LiTlCl4 in C2/m | HSE06 | calculated monolayer bandgap Eg 3.56 eV